Calculated properties

Task: estimate the HSE06 result for V$_{2}$SiO$_{4}$ (Fd$\bar{3}$m) (temperature: 600) (remark: without scattering by spins).
Answer: lattice thermal conductivity in its best direction at 600 K by the Boltzmann equation in HSE06 13.98 W/(m K), mean lattice thermal conductivity with one isotope of each element at 600 K by the Boltzmann equation in HSE06 13.99 W/(m K), lattice thermal conductivity along a at 600 K by the Boltzmann equation in HSE06 13.98 W/(m K), lattice thermal conductivity along b at 600 K by the Boltzmann equation in HSE06 13.98 W/(m K) and lattice thermal conductivity along c at 600 K by the Boltzmann equation in HSE06 13.98 W/(m K)

Task: estimate the r²SCAN+rVV10 result for CaGe5P6Se17S (Pc).
Answer: bulk modulus 23 GPa

Q: What does Boltzmann equation in PET-MAD, on a structure that the potential relaxed and DFT didn't give for ZnSi2Se (Pmn21) (temperature: 300, grain: 20)?
A: The share of the lattice thermal conductivity that is tunnelling between modes at 300 K by the Boltzmann equation in a learned potential is 2.31 %, the share of the heat-carrying phonons' scattering that is by four-phonon collisions at 300 K by the Boltzmann equation in a learned potential is 8.6 %, the free path beyond which half of the heat is carried at 300 K by the Boltzmann equation in a learned potential is 87.4 nm, the lattice thermal conductivity along a at 300 K by the Boltzmann equation in a learned potential is 16.08 W/(m K), the lattice thermal conductivity along b at 300 K by the Boltzmann equation in a learned potential is 8.20 W/(m K) and the lattice thermal conductivity along c at 300 K by the Boltzmann equation in a learned potential is 9.75 W/(m K).

Task: estimate the r²SCAN+rVV10 result for PtHf$_{2}$Se$_{2}$ (I4/mmm).
Answer: volume 20.1 Å³ per atom